Compound & Case & Method & Remark & Ti 2p3/2 binding energy (referenced to the Fermi level, calibrated to one measured line) [eV] \\
\hline
clean TiN(100) & surface Ti atom (bonded to 5 N, and to Cl of the adsorbate; 0.1 Å below the adsorbate-free surface's top heavy atom; one of 2 alike) beside the adsorbed product of the step HfCl3* → HfCl2* + Cl* (earlier: HfCl4 dissociates at its bond to Cl), θ = 0.86 nm⁻² & r2SCAN ΔSCF on r2SCAN+rVV10 geometries & its lab check passed, but had no case like this; its calibration, in a metal, may not carry over; the product may have lower forms & 454.79 \\
bare C54-TiSi2(001) & surface Ti atom (bonded to H and 8 Si, and to Si of the adsorbate; level with the adsorbate-free surface's top heavy atom) beside intact adsorbed trisilylamine, coverage 0.64 per nm² & PBEsol ΔSCF on r2SCAN+rVV10 geometries & its lab check passed, but had no case like this; the thin slab distorts; the surface is metastable, as it has a lower form; its calibration, in a metal, may not carry over; at best metastable, as a reacted form is lower; a bond of the surface opens & 453.79 \\